DFT results

Formula, Space group, System, Theory, Remark, Result
amorphous In-Ga-Zn oxide (In:Ga:Zn = 5:1:3), -, "In atom (neighbours O at 2.06, 2.15, 2.18 and 2.26 Å; H at 1.94 Å; nearest metal Ga at 2.95 Å; 1.94 Å from the defect) at an O vacancy holding two H (charge 0; as two H on metals; the missing O was bonded to 2 In and 1 Zn; nearest metals In at 2.1 Å, In at 2.1 Å, Zn at 2.2 Å, In at 3.2 Å and Zn at 3.2 Å)", r2SCAN, not checked against measurements; a learned potential made the glass; with the core hole its sign may differ, initial-state In 1s core-level binding energy shift relative to the In average in the defect-free film 0.80 eV; initial-state In 1s core-level binding energy shift relative to the same atom in the defect-free structure 0.30 eV
wurtzite Al₀.₈₃Sc₀.₁₇N doped with 8.33% La on the cation sites, -, "unstressed, one Al₃₆Sc₈La₄N₄₈ SQS, uniform polarity inversion across the flat-layer hexagonal state", HSE06 on r2SCAN+rVV10 geometries, not checked against measurements, ferroelectric switching barrier 205.4 meV per formula unit
reaction 5 Mo((CH3)3CN)2(N(CH3)2)2(g) + 3 SiCl4(g) → Mo5Si3(s) + 10 CH3C(CH2)CH3(g) + 10 CH3NCH2(g) + 4 H2(g) + 5 N2(g) + 12 HCl(g), -, -, rev-vdW-DF2, "this method missed its lab check, putting depositions too far uphill", ΔEel for the reaction 25.65 eV; reaction free energy at 200 °C with each gas at 1 bar -1.70 eV; reaction free energy at 300 °C with each gas at 1 bar -6.62 eV; reaction free energy at 400 °C with each gas at 1 bar -11.54 eV
"MgO/CaO superlattice (rock salt, (001) orientation)", -, "1/1 cation-plane stacking, zero stress, P4/mmm symmetry", r2SCAN+rVV10, not checked against measurements, average length of the bonds to magnesium 2.269 Å; min. Mg bond length 2.267 Å; effective number of nearest neighbors around Mg 6; greatest distance of any Mg atom from its ideal site 0.00 Å; average length of the bonds to calcium 2.269 Å; min. Ca bond length 2.267 Å
otherwise H-covered Si(110), -, "band of the Si-H stretch of SiH bonded to three Si (3 modes per cell) at the reacting site before the step SiHCl3(g) → SiCl3* + H* (at two bonded surface atoms (bare Si and bare Si)), 1.3 nm² cell", PBEsol, not checked against measurements, "infrared intensity I⊥ (per cell, field perpendicular to the surface plane) 24 km/mol"
amorphous In-Zn oxide (In:Zn = 2:1), -, "O atom (bonded to 3 In; 2.72 Å from the defect) at an O vacancy (charge 0; the missing O was bonded to 3 In and 1 Zn; nearest metals In at 1.7 Å, Zn at 1.8 Å, In at 2.2 Å, In at 3.0 Å and In at 3.3 Å)", LAK on r2SCAN geometries, such values missed their lab check; a learned potential made the glass; it may ionize in a larger cell, ¹⁷O quadrupolar coupling constant C_Q 3.03 MHz
O vacancy near the interface of amorphous Al₂O₃ on bixbyite In₂O₃(001), -, "5.2 Å into the amorphous Al2O3 from interface 1, total charge 0, reaction: the O vacancy + H2 → 2 H on its cations", HSE06, one path at one site in one model; not checked against measurements, energy of the reaction-path starting point relative to the neutral site and H₂ at infinite separation 0.72 eV; energy at the top of the minimum-energy path relative to the unreacted neutral site and isolated H₂ 1.53 eV; EFS relative to neutral site + H₂(g) -0.73 eV
β-Ga2O3, C2/m, "Tc on Ga's site, on the Ga site with 4 O neighbours at a mean 1.84 Å, net spin 1 μB at charge +3 and 2 μB at charge +2, in a metastable form at charge +2", DD-r2SCAN, such values missed their lab check, "vertical transition energy for radiative electron capture, initial charge state +3 2.88 eV; vertical defect-to-conduction-band transition energy, initial charge +2 5.22 eV"
the aqueous cleavage of the Zr-N bond of Zr(OH)3-NHZr(OH)3 (a cluster model of the oxidised surface of a nitride of Zr) by HF, -, "3 further explicit waters, etchant at 1 mol/L, a path on which the metal first binds the new group", PBE0-D3(BJ)/SMD//B3LYP-D4, "this method missed its lab check; the change with temperature is unreliable; rough, as its top isn't a saddle; the metal has fewer neighbors than in many solids, so may react far more easily than its film; the metal may hold too few waters; ωB97M-V's barriers on metals are below measured ones; forms with a further bridge, which can be much lower, were left out", log10 of the reaction rate per bond in 1/s from the Eyring equation at 80 °C with 1 M etchant 6.3
TiSi (titanium monosilicide), "Pnma, No. 62", interstitial boron atom, LAK + defect scattering theory, "not checked against measurements; only the initial slope, as a whole at.% may add far less", isotropic average of the dilute-limit defect resistivity per at.% 29.5 μΩ cm per at.%
clean GaN(000-1)-2×2 with Ga adatoms, -, "reaction GaCH3(g) → GaCH3* (adsorption of a growth species), 1.05 nm² cell", rev-vdW-DF2//r2SCAN+rVV10, not checked against measurements; a bond of the slab itself opens; includes a rearrangement of the surface, adsorbate binding energy Eb (negative if bound) -3.15 eV
reaction cyclo[C(C(C)2)CCC(CH3)(O)CHCH]* → cyclo[C(CC)CCC(CH3)(O)CHCH]* + C* on Ru(10-11), -, -, harmonic transition-state theory on rev-vdW-DF2, this method missed its lab check on barriers, "base-10 logarithm of the forward reaction rate constant in s⁻¹ at 200 °C 6.2; base-10 logarithm of the forward reaction rate constant in s⁻¹ at 300 °C 7.5; base-10 logarithm of the forward reaction rate constant in s⁻¹ at 400 °C 8.4; log₁₀(k_−1/s⁻¹), reverse step, per site with θ = 1 for each reacting adsorbate, T = 300 °C 0.2"
stacking fault on (1 1 0) with displacement vector 1/4[1 -1 1] in C11b WSi2, -, -, PBEsol, not checked against measurements, stacking fault energy 0.475 J/m²
gaseous WI6, -, name: tungsten hexaiodide, binary-encounter-Bethe (BEB) theory on Hartree-Fock orbitals with an ωB97M-V threshold, not checked against measurements; Hartree-Fock's electronic state may differ from DFT's, maximum total EI cross section 35.9 Å²; incident electron energy at maximum ionization cross section 54 eV
vacant O site near the interface of the HfO₂/SiO₂ stack on the (001) face of Si, -, "Hf-coordinated site (CN = 3) in a-HfO₂, d = 3.5 Å from interface 2, the first SiO₂/HfO₂ junction", HSE06, one site in one model; one charge is only metastable; the defect moves or rebonds away from this site; a nearby site is lower; a lower state of another sort isn't counted; a lower structure may be missing; this method missed its lab check, +2/+1 trap level above the silicon valence band edge 2.48 eV; (+2/+1) charge transition level below the CBM of Si -1.36 eV; (+2/+1) charge transition level above the VBM of amorphous SiO₂ 5.99 eV; depth of the (+2/+1) defect level below the conduction band edge of amorphous SiO₂ 1.49 eV; (+2/+1) charge transition level above the VBM of amorphous HfO₂ 5.67 eV; depth of the (+2/+1) defect level below the conduction band edge of amorphous HfO₂ -0.12 eV
amorphous In-Ga-Zn oxide (In:Ga:Zn = 1:2:1), -, "O atom (bonded to 1 In, 1 Ga and 2 Zn at 1.95 to 2.10 Å), defect-free, quenched sample 2", HSE06 on r2SCAN geometries, such values missed their lab check; a learned potential made the glass, ¹⁷O quadrupolar coupling constant C_Q 4.09 MHz
a 5-atom Mo cluster on Cu(111), -, unreacted with the surface, r2SCAN+rVV10, this method missed its lab check, energy of the heaped or upright form less the flat-lying form 0.29 eV
gas-phase reaction GeH2(NH2Me) → GeH2 + MeNH2, -, -, PBE0-D3(BJ), -, length of the Ge-N bond to the dissociating ligand before dissociation 2.149 Å; total Mayer-Wiberg bond order to the leaving ligand 0.53; inverse compliance constant of the breaking bond 101 N/m; sum of Bader atomic charges over the leaving ligand in the reactant 0.13 e; electronic bond dissociation energy without fragment relaxation 128 kJ/mol
*AlH₃Br + *ScBr₂ → *AlH₂Br + *ScHBr₂ on the mixed Al/Sc-terminated Al₃Sc(111) surface, -, -, harmonic transition-state theory on optB88-vdW//rev-vdW-DF2, the same calculation in rev-vdW-DF2 missed its lab check on barriers; further bonds break past the saddle, "log₁₀(k_−1/s⁻¹), reverse step, per site with θ = 1 for each reacting adsorbate, T = 300 °C 10.1"
densified form of amorphous SiO₂, -, "one He atom, bottleneck of one cell, ring = 8 Si + 8 O, d(bottleneck center–nearest atom) = 1.93 Å in the unperturbed host, guest–host d_min = 2.23 Å for He···O", rev-vdW-DF2 on r2SCAN+rVV10 geometries, not checked against measurements; the glass is a bond-switching model, Ea for permeation (highest transition state on the easiest route through the glass vs. the free gas) 0.53 eV; energy barrier for diffusion along the easiest path through the glass (highest point minus lowest-energy site) 0.55 eV
neutral Ta atom interacting with a neutral Au atom in vacuum, -, for the lowest-energy unrestricted determinant found, scalar-relativistic r2SCAN, -, expectation value of the S² operator with the atoms 1 Å apart 6.01; expectation value of the S² operator with the atoms 1.1 Å apart 6.01; expectation value of the S² operator with the atoms 1.2 Å apart 6.01; expectation value of the S² operator with the atoms 1.3 Å apart 6.01; expectation value of the S² operator with the atoms 1.4 Å apart 6.01; expectation value of the S² operator with the atoms 1.5 Å apart 6.01
w-aluminium nitride, -, "substitutional germanium on the aluminum site, total magnetization (μB): 1 for q = 0, 0 for q = -1", r2SCAN, "one charge is never the lowest (negative U); one vibration describes it poorly; such barriers missed their lab check, and real ones can be far lower", "classical electron-capture energy barrier from the crossing of the configuration-coordinate curves, initial charge 0 0.07 eV; Marcus barrier for electron capture in charge state 0 0.02 eV; non-radiative hole-capture barrier by Marcus theory, starting from charge state -1 0.90 eV"
a-InGaZnO₄ at a low density of 4.75 g/cm³, -, "In atom (with a share of the trapped electrons; neighbours O at 2.17 and 2.22 Å; nearest metal Zn at 3.21 Å; 3.54 Å from the defect) at interstitial H (charge -1; as a hydroxyl; nearest metals Ga at 2.4 Å, Ga at 2.5 Å, Zn at 2.5 Å, Zn at 3.2 Å and In at 3.4 Å)", HSE06 on r2SCAN geometries, "such values missed their lab check, which had only other elements; a learned potential made the glass; metals trap two of the electrons, and in HSE06 such forms are almost never as stable as charge +1; includes a lasting rearrangement of the glass", C_Q(¹¹⁵In) -421 MHz; electric field gradient asymmetry parameter 0.86
zinc-blende GaP, F-43m, Cl on P's site, DD-RSH-CAM, a further charge may be stable, highest stable defect charge state 2 e